First-principles data

* Cs3 S2 Se2 Ta1 (space group Fmm2, No. 42): r²SCAN average electron effective mass 0.98 m0
* alpha-NaN3: r²SCAN+D3(BJ) average electron effective mass 1.02 m0
* Li4SSe (space group P4/mmm): r²SCAN average electron effective mass 0.37 m0
* MgCN2 (space group R-3m): GGA-PBEsol average electron effective mass 0.94 m0